DFT results

crystal & space group & system & method & remark & calculated E$_{LUMO}$ − E$_{HOMO}$ [eV] \\
\hline
ordered Cd$_{0.625}$Zn$_{0.375}$S$_{0.75}$Te$_{0.25}$ & R3m & neutral vacancy on the S sublattice ($\mathrm{V_{S}}$) (site 5 of 6), 48-atom cell & r2SCAN+D3(BJ) & - & 0.000 \\
ordered In$_{0.75}$Al$_{0.25}$As$_{0.75}$Sb$_{0.25}$ & Pmm2 & neutral Al-on-Sb antisite defect ($\mathrm{Al_{Sb}}$), 32-atom cell & optB86b-vdW & doubtful: the moment doesn't fit the electron count, so bands are partly filled on this k-mesh & 0.000 \\
ordered Cd$_{0.875}$Hg$_{0.125}$S$_{0.75}$Se$_{0.25}$ & P3m1 & - & LDA & - & 0.059 \\
InGa$_{4}$AlSb$_{6}$ & Cm & neutral vacancy on the Sb sublattice ($\mathrm{V_{Sb}}$) (site 1 of 4), 36-atom cell & rev-vdW-DF2 & - & 0.000 \\